Sr2VWO6 (I4/m) by r2SCAN+U => largest atomic moment 1.49 μB, magnetisation 0.00 T, lead of parallel spins over the best other order -28 meV per magnetic atom
trigonal Cr2Mo2Si2N7 (P-3m1) by r²SCAN => largest atomic moment 2.46 μB, magnetisation 0.00 T, size of the spin polarisation at Fermi level 0.0 %, lead of parallel spins over the best other order -151 meV per magnetic atom